With r2SCAN+rVV10, we obtain for antipolar orthorhombic (Pbca) Hf0.5Zr0.5O2 with Se on 3.12% of the anion sites (stress-free, one quasi-random Hf16Zr16O62Se2 cell) an effective coordination number of Se of 3.9 and a mean bond length of Se of 2.594 Å.